| compound | case | functional | remark | energy relative to the polar Pca21 film [meV per formula unit] |
|---|---|---|---|---|
| Pca2₁ HfO2 with 6.25% Y on cation sites, compensated by vacancies on 1.56% of O sites | Hf30Y2O63 SQS supercell, one configuration, matched to the polar phase's (111) plane at +1% biaxial strain, own lowest-energy orientation | PBEsol | not checked against measurements | 0.0 |
| polar orthorhombic (Pca21) HfO2 with Gd on 6.25% of the cation sites and compensating vacancies on 1.56% of the O sites | clamped to the polar phase's (001) plane at +3% biaxial strain, in its own lowest orientation, one quasi-random Hf30Gd2O63 cell | HSE06 on r2SCAN+rVV10 geometries | not checked against measurements | -22.9 |
| Pca2₁ Hf0.5Zr0.5O2 with 3.12% Zn on cation sites, compensated by vacancies on 1.56% of O sites | Zr16Hf15ZnO63 SQS supercell, one configuration, matched to the polar phase's (111) plane at 0% biaxial strain, own lowest-energy orientation | HSE06 on r2SCAN+rVV10 geometries | not checked against measurements | 0.0 |
| antipolar ZrO2, orthorhombic, SG 61 (Pbca) | in-plane cell vectors of the polar phase's (011) plane scaled by +2% biaxial strain, own orientation of lowest energy | PBEsol | not checked against measurements | -0.6 |